DFT results

Calculations on a (11-20) slab of BaPdZnAl intermetallic [#160] (10.9 Å film) with r²SCAN yield a work function of 2.72 eV.
With r2SCAN+SOC, we obtain for the (10-10) surface of Mg3RuPd2Sn3 [P-62m] (19.7 Å film) a work function of 4.35 eV.
With HSEsol, we obtain for a (001) slab of Sr2PdIn2 intermetallic [#12] (11.0 Å film) a work function of 3.13 eV.
With DFT-LDA, we obtain for the (001) surface of YCu4 [I4/mmm] (8.9 Å film) a work function of 3.76 eV.
With r2SCAN+SOC, we obtain for a (11-20) slab of ordered Sc2In0.5Ga0.5N [#187] (4.8 Å film) a work function of 3.21 eV.
With BEEF-vdW, we obtain for a (11-20) slab of Ru2PtAg intermetallic [#160] (8.1 Å film) a work function of 4.79 eV.
With HSE, we obtain for the (001) surface of Ta6Nb5 [C2/m] (12.4 Å film) a work function of 3.81 eV.
With WC, we obtain for a (110) slab of Nb2WMo6 intermetallic [#12] (8.4 Å film) a work function of 3.70 eV.
With r²SCAN, we obtain for a (11-20) slab of Pd7Ag2 intermetallic [#162] (9.6 Å film) a work function of 4.84 eV.
Calculations on a (001) slab of nickel copper telluride NiCuTe [#129] (17.3 Å film) with SCAN+rVV10 yield a work function of 4.34 eV.
Calculations on the (100) surface of AuCu2In4 [C2/m] (7.1 Å film) with DFT-LDA (remark: doubtful: the k-mesh, or the interpolation on it, may be too coarse) yield a work function of 4.14 eV.
With r2SCAN+SOC, we obtain for a (100) slab of magnesium lanthanum iridium germanide MgLaIrGe2 [#119] (8.3 Å film) a work function of 3.35 eV.
With N12, we obtain for a (010) slab of Ti2W intermetallic [#11] (8.9 Å film) a work function of 4.01 eV.
Calculations on a neutral Cl vacancy in a sheet of AgBrCl (36-atom cell) with GGA-PBEsol (remark: doubtful) yield a work function of 6.18 eV.
With GGA-PBEsol, we obtain for the (010) surface of Hf3Se4 [C2/m] (8.9 Å film) a work function of 4.03 eV.
Calculations on Bi substituting for Se in a sheet of GaSe (1 in 18) with mBEEF (remark: doubtful) yield a work function of 5.81 eV.
Calculations on a (010) slab of titanium cobalt arsenide TiCoAs [#62] (7.3 Å film) with r2SCAN+rVV10 yield a work function of 4.42 eV.
With GGA-PBEsol, we obtain for the (11-20) surface of AuSn2Bi [R3m] (4.3 Å film) a work function of 4.55 eV.
With r²SCAN, we obtain for the (11-20) surface of Nb3WC4 [R-3m] (4.7 Å film) a work function of 4.15 eV.
Calculations on a (110) slab of niobium phosphide NbP2 [#12] (9.0 Å film) with DFT-LDA yield a work function of 5.26 eV.
With DFT-LDA, we obtain for a (101) slab of barium nickel germanide BaNiGe [#129] (11.3 Å film) a work function of 2.65 eV.
With HSEsol, we obtain for a slab model of the (101) surface of Rh5Al intermetallic (about 11 Å thick ({331} on the underlying cubic axes), with Co for the outermost Rh) (remark: doubtful) a work function of 4.38 eV.
With GGA-PBEsol, we obtain for a (100) slab of NiAuSn2 intermetallic [#59] (3.8 Å film) a work function of 4.53 eV.
With HSE, we obtain for a (001) slab of hafnium nickel telluride HfNi2Te3 [#12] (14.2 Å film) a work function of 4.96 eV.